r²SCAN gives H(i) in Al12CdMg16 (I-43m) a binding energy of one added H atom of -0.32 eV, a volume that one added H atom takes up of 1.9 Å³ and a change of the cell's net moment with one H atom added of 0.00 μB.